Calculated properties

crystal & space group & theory & remark & ΔE relative to Pca21 [meV atom⁻¹] \\
\hline
tetragonal HfO2 & P42/nmc & r²SCAN & doubtful: it includes the strain energy of another functional's geometry & 38.16 \\
rutile-type O2Zr & - & PW91 & doubtful: it includes the strain energy of another functional's geometry & 23.95 \\